First-principles data

formula; symmetry; theory; spin-orbit-induced spin splitting in the valence band [meV]; valence-band spin-splitting coefficient α [eV Å]; conduction-band spin splitting Δc [meV]; k-linear conduction-band spin-splitting coefficient [eV Å]
SnLa2F8; C2/m; r2SCAN with spin–orbit coupling; 0.00; 0.00; 0.00; 0.00